DFT results

[r²SCAN+rVV10] bare Cu(111) surface, reaction HfCp(NMe2)3 → Hf(C5H5)(NMe2)2* + NMe2* (HfCp(NMe2)3 = (cyclopentadienyl)tris(dimethylamido)hafnium) at a full inhibitor layer of isopropanol (bound by iPrOH → C3H7O* + ½ H2; 3.4 per nm²), slab cell with a surface area of 1.48 nm² (remark: the inhibitors move aside, over an unknown barrier): QTAIM charge of the reacting Cu atom at the transition state = 0.01 e, QTAIM charge of the reacting Hf atom at the transition state = 2.24 e, QTAIM charge of the reacting N atom at the transition state = -1.12 e